Computed values

compound & case & theory & remark & computed band gap (at the transition state) [eV] \\
\hline
wurtzite GaN with Li on 8.33% of the cation sites and Hf on 16.7% of the cation sites & stress-free, one quasi-random Ga36Hf8Li4N48 cell, lowest unconstrained path found for polarization reversal in 48 formula units & HSE06 on r2SCAN+rVV10 geometries & - & 2.41 \\
polar orthorhombic (Pca21) HfO$_{2}$ with Tb on 12.5% of the cation sites and compensating vacancies on 3.12% of the O sites & stress-free, one Hf$_{28}$Tb$_{4}$O$_{62}$ SQS, most favourable unconstrained ferroelectric reversal path identified in a cell of 32 f.u. & HSE06 on r2SCAN+rVV10 geometries & 4f levels left out & 5.59 \\